{"formula": "amorphous InGaZnO4", "case": "O atom (bonded to 2 In and 1 Ga; 2.57 Å from the defect) at interstitial H (charge -1; as H on metal; nearest metals Ga at 1.8 Å, In at 1.9 Å, Ga at 2.7 Å, Zn at 3.0 Å and In at 3.1 Å)", "xc": "r²SCAN", "remark": "such values missed their lab check; a learned potential made the glass; usually not the lowest form at this charge", "oxygen-17 quadrupolar coupling C_Q [MHz]": 5.77, "η (EFG)": 0.28}